According to r2SCAN, Na5AlP2O8F2 [P-3, No. 147] has a mean Bader charge on sodium atoms of 0.89 e, a mean Bader charge on aluminum atoms of 2.63 e, a mean Bader charge on phosphorus atoms of 3.88 e, a mean Bader charge on oxygen atoms of -1.63 e and a mean Bader charge on fluorine atoms of -0.90 e.

At the r2SCAN+U level, BeMnSi2O6 [C2/c] shows a mean Bader charge on beryllium atoms of 1.77 e, a mean Bader charge on manganese atoms of 1.57 e, a mean Bader charge on silicon atoms of 3.34 e and a mean Bader charge on oxygen atoms of -1.67 e.

At the r2SCAN level, Sc3NbRu4 [I4/mmm] shows a mean Bader charge on scandium atoms of 1.50 e, a mean Bader charge on niobium atoms of 1.12 e and a mean Bader charge on ruthenium atoms of -1.41 e.

At the r2SCAN+rVV10 level, Cs2InAs [Amm2] shows a mean Bader charge on cesium atoms of 0.68 e, a mean Bader charge on indium atoms of -0.08 e and a mean Bader charge on arsenic atoms of -1.27 e.

At the r2SCAN level, ordered Sc2CTe0.5S0.5 [P-6m2, No. 187] shows a mean Bader charge on scandium atoms of 1.73 e, a mean Bader charge on carbon atoms of -2.20 e, a mean Bader charge on tellurium atoms of -1.09 e and a mean Bader charge on sulfur atoms of -1.41 e.

At the r2SCAN level, the Hf-Cu-Au-Ga compound Hf2CuAuGa2 [P3m1, No. 156] shows a mean Bader charge on hafnium atoms of 1.61 e, a mean Bader charge on copper atoms of -0.66 e, a mean Bader charge on gold atoms of -1.65 e and a mean Bader charge on gallium atoms of -0.45 e.

According to r2SCAN+rVV10, Fr6PoO6 [R-3, No. 148] has a mean Bader charge on francium atoms of 0.81 e, a mean Bader charge on polonium atoms of 2.87 e and a mean Bader charge on oxygen atoms of -1.29 e.

At the r2SCAN level, Ta3Ru4Zn [Pmmm] shows a mean Bader charge on tantalum atoms of 1.30 e, a mean Bader charge on ruthenium atoms of -1.05 e and a mean Bader charge on zinc atoms of 0.28 e.

At the r2SCAN level, the lithium cobalt phosphide Li2Co12P7 [P-6, No. 174] shows a mean Bader charge on lithium atoms of 0.88 e, a mean Bader charge on cobalt atoms of 0.15 e and a mean Bader charge on phosphorus atoms of -0.52 e.

At the r2SCAN level, Fe2Ni9Sn [P4/mmm] shows a mean Bader charge on iron atoms of 0.53 e, a mean Bader charge on nickel atoms of -0.18 e and a mean Bader charge on tin atoms of 0.54 e.

According to r2SCAN, the Ca-In compound Ca3In2 [C2/c, No. 15] has a mean Bader charge on calcium atoms of 1.29 e and a mean Bader charge on indium atoms of -1.93 e.

At the r2SCAN level, the Ni-Au-Zn compound NiAuZn2 [P4/mmm, No. 123] shows a mean Bader charge on nickel atoms of -0.23 e, a mean Bader charge on gold atoms of -0.57 e and a mean Bader charge on zinc atoms of 0.40 e.